Computed values

Within r2SCAN+rVV10, Ga1 Te1 (C2/m) is found to have a number of 4s electrons per gallium atom in filled states of 1.2, a VBM-referenced center of mass of the occupied Ga 4s partial DOS of -6.84 eV, a number of 4p electrons per gallium atom in filled states of 1.9, a number of 5s electrons per tellurium atom in filled states of 1.7, a VBM-referenced center of mass of the occupied Te 5s partial DOS of -11.26 eV and a number of 5p electrons per tellurium atom in filled states of 4.2.

Sr4SbAsBr2 (P2/m) was studied in r2SCAN+rVV10, where its number of 5s electrons per antimony atom in filled states equals 1.7, its VBM-referenced center of mass of the occupied Sb 5s partial DOS equals -7.78 eV, its number of 5p electrons per antimony atom in filled states equals 5.0, its VBM-referenced center of mass of the occupied Sb 5p partial DOS equals -0.81 eV, its number of 4s electrons per arsenic atom in filled states equals 1.8 and its VBM-referenced center of mass of the occupied As 4s partial DOS equals -9.07 eV.

Co3 La14 Pt6 (P3m1) was studied in r2SCAN, where its number of 5d electrons per platinum atom in filled states equals 8.9 and its Pt 5d-band center vs. EF (occupied states) equals -3.57 eV.

Within r2SCAN+U+rVV10, Ag1 Fe2 I8 K1 (P-3) is found to have a number of 5p electrons per iodine atom in filled states of 5.4 and a VBM-referenced center of mass of the occupied I 5p partial DOS of -1.83 eV.

Ca2 Ni1 Si3 (Fmmm) was studied in r2SCAN, where its number of 3d electrons per nickel atom in filled states equals 9.0, its Ni 3d-band center vs. EF (occupied states) equals -1.76 eV, its number of 3p electrons per silicon atom in filled states equals 3.4 and its Si 3p-band center vs. EF (occupied states) equals -2.83 eV.

I4 K2 Rb1 Tl1 (P2/m) was studied in r2SCAN+rVV10, where its number of 4p electrons per rubidium atom in filled states equals 6.0, its VBM-referenced center of mass of the occupied Rb 4p partial DOS equals -9.74 eV, its number of 3p electrons per potassium atom in filled states equals 6.0, its VBM-referenced center of mass of the occupied K 3p partial DOS equals -12.67 eV, its number of 6s electrons per thallium atom in filled states equals 2.0 and its VBM-referenced center of mass of the occupied Tl 6s partial DOS equals -3.66 eV.

Within r2SCAN, Sn1 Ti2 W1 (P4/mmm) is found to have a number of 3d electrons per titanium atom in filled states of 3.0, a Ti 3d-band center vs. EF (occupied states) of -1.79 eV, a number of 5d electrons per tungsten atom in filled states of 5.1, a W 5d-band center vs. EF (occupied states) of -1.88 eV, a number of 5s electrons per tin atom in filled states of 1.3 and a Sn 5s-band center vs. EF (occupied states) of -8.70 eV.

BaSrAs2 (P-62m) was studied in r2SCAN+rVV10, where its number of 5p electrons per barium atom in filled states equals 6.0, its VBM-referenced center of mass of the occupied Ba 5p partial DOS equals -13.21 eV, its number of 4s electrons per arsenic atom in filled states equals 1.8, its VBM-referenced center of mass of the occupied As 4s partial DOS equals -9.78 eV, its number of 4p electrons per arsenic atom in filled states equals 4.5 and its VBM-referenced center of mass of the occupied As 4p partial DOS equals -1.73 eV.

Mg1 Pd2 Zn2 (P4/mbm) was studied in r2SCAN, where its number of 4d electrons per palladium atom in filled states equals 9.6, its Pd 4d-band center vs. EF (occupied states) equals -3.37 eV, its number of 3d electrons per zinc atom in filled states equals 10 and its Zn 3d-band center vs. EF (occupied states) equals -7.38 eV.

Ag1 Ba1 F7 Zn1 (P21/c) was studied in r2SCAN, where its number of 2p electrons per fluorine atom in filled states equals 5.7 and its VBM-referenced center of mass of the occupied F 2p partial DOS equals -2.47 eV.

TlRhF4 (C2/c) was studied in r2SCAN, where its number of 2p electrons per fluorine atom in filled states equals 5.5 and its VBM-referenced center of mass of the occupied F 2p partial DOS equals -4.62 eV.

Within r2SCAN, Ca2NiSi2 (C2/m) is found to have a number of 3d electrons per nickel atom in filled states of 8.9, a Ni 3d-band center vs. EF (occupied states) of -2.12 eV, a number of 3p electrons per silicon atom in filled states of 3.5 and a Si 3p-band center vs. EF (occupied states) of -2.40 eV.

Within r2SCAN, Hf1 Nb1 Ti2 (P4/mmm) is found to have a number of 5d electrons per hafnium atom in filled states of 3.1, a Hf 5d-band center vs. EF (occupied states) of -1.39 eV, a number of 3d electrons per titanium atom in filled states of 2.9, a Ti 3d-band center vs. EF (occupied states) of -1.14 eV, a number of 4d electrons per niobium atom in filled states of 4.5 and a Nb 4d-band center vs. EF (occupied states) of -1.52 eV.

elpasolite-type K2NaGaF6 (Fm-3m) was studied in r2SCAN, where its number of 3p electrons per potassium atom in filled states equals 6.0, its VBM-referenced center of mass of the occupied K 3p partial DOS equals -9.39 eV, its number of 4s electrons per gallium atom in filled states equals 0.4, its VBM-referenced center of mass of the occupied Ga 4s partial DOS equals -4.42 eV, its number of 4p electrons per gallium atom in filled states equals 0.6 and its VBM-referenced center of mass of the occupied Ga 4p partial DOS equals -2.53 eV.

V3Ir7 (C2/m) was studied in r2SCAN, where its number of 3d electrons per vanadium atom in filled states equals 3.8, its V 3d-band center vs. EF (occupied states) equals -2.63 eV, its number of 5d electrons per iridium atom in filled states equals 7.9 and its Ir 5d-band center vs. EF (occupied states) equals -3.84 eV.

I2 O9 P2 (Cc) was studied in r2SCAN, where its number of 3p electrons per phosphorus atom in filled states equals 1.0, its VBM-referenced center of mass of the occupied P 3p partial DOS equals -6.03 eV, its number of 5p electrons per iodine atom in filled states equals 2.7, its VBM-referenced center of mass of the occupied I 5p partial DOS equals -4.81 eV, its number of 2p electrons per oxygen atom in filled states equals 4.9 and its VBM-referenced center of mass of the occupied O 2p partial DOS equals -3.69 eV.

Al3 Hf4 Nb1 (P4/mmm) was studied in r2SCAN, where its number of 5d electrons per hafnium atom in filled states equals 3.1, its Hf 5d-band center vs. EF (occupied states) equals -2.16 eV, its number of 4d electrons per niobium atom in filled states equals 4.5, its Nb 4d-band center vs. EF (occupied states) equals -1.55 eV, its number of 3p electrons per aluminum atom in filled states equals 2.3 and its Al 3p-band center vs. EF (occupied states) equals -2.99 eV.

Within r2SCAN, Mn2Ir5GeB2 (P4/mbm) is found to have a number of 4p electrons per germanium atom in filled states of 2.9, a Ge 4p-band center vs. EF (occupied states) of -5.66 eV, a number of 2p electrons per boron atom in filled states of 2.6 and a B 2p-band center vs. EF (occupied states) of -5.94 eV.

Within r2SCAN, BaMg2(PO4)2 (R-3) is found to have a number of 5p electrons per barium atom in filled states of 6.0, a VBM-referenced center of mass of the occupied Ba 5p partial DOS of -10.06 eV, a number of 3p electrons per phosphorus atom in filled states of 1.1, a VBM-referenced center of mass of the occupied P 3p partial DOS of -4.89 eV, a number of 2p electrons per oxygen atom in filled states of 5.2 and a VBM-referenced center of mass of the occupied O 2p partial DOS of -2.57 eV.

C1 La6 N2 O2 (C2/m) was studied in r2SCAN, where its number of 2p electrons per oxygen atom in filled states equals 4.8, its O 2p-band center vs. EF (occupied states) equals -4.74 eV, its number of 2p electrons per nitrogen atom in filled states equals 3.9 and its N 2p-band center vs. EF (occupied states) equals -2.92 eV.

Within r2SCAN, Ag1 Al2 Au2 (P4/mbm) is found to have a number of 4d electrons per silver atom in filled states of 9.8, an Ag 4d-band center vs. EF (occupied states) of -5.12 eV, a number of 5d electrons per gold atom in filled states of 9.6, an Au 5d-band center vs. EF (occupied states) of -6.15 eV, a number of 3p electrons per aluminum atom in filled states of 2.4 and an Al 3p-band center vs. EF (occupied states) of -4.71 eV.

Co3B (Pnma) was studied in r2SCAN, where its number of 3d electrons per cobalt atom in filled states equals 7.8, its Co 3d-band center vs. EF (occupied states) equals -2.72 eV, its number of 2p electrons per boron atom in filled states equals 2.8 and its B 2p-band center vs. EF (occupied states) equals -4.92 eV.

Ca2 Cu1 Y1 (P4mm) was studied in r2SCAN, where its number of 4d electrons per yttrium atom in filled states equals 2.4, its Y 4d-band center vs. EF (occupied states) equals -1.33 eV, its number of 3d electrons per copper atom in filled states equals 9.7 and its Cu 3d-band center vs. EF (occupied states) equals -3.02 eV.

AgCu3Ni4O12 (Im-3) was studied in r2SCAN+U, where its number of 4d electrons per silver atom in filled states equals 9.6, its Ag 4d-band center vs. EF (occupied states) equals -2.07 eV, its number of 3d electrons per copper atom in filled states equals 9.0, its Cu 3d-band center vs. EF (occupied states) equals -4.28 eV, its number of 3d electrons per nickel atom in filled states equals 8.0 and its Ni 3d-band center vs. EF (occupied states) equals -3.81 eV.